With PBE, we obtain for tetragonal Sr₃Zr₂O₇ (I4/mmm) an E_form of -3.18 eV per atom.
With optB88-vdW, we obtain for Ba2TaRuO6 (P4/mmm) an E_form of -2.88 eV per atom.
With PW91, we obtain for Ta2I (C2/m) an E_form of 0.48 eV per atom.
Calculations on orthorhombic CuIrAl (Pmmm) with r²SCAN (remark: doubtful: it includes the strain energy of another functional's geometry) yield an E_form of -0.33 eV per atom.